Calculated properties

WSi<sub>3</sub>O<sub>8</sub> (space group C222) / DFT-PBEsol (remark: doubtful: the cell and its end members may not have kept one structure) / ΔE<sub>mix</sub> vs. I41/amd WO<sub>2</sub> and I41/amd SiO<sub>2</sub>: 235.8 meV per atom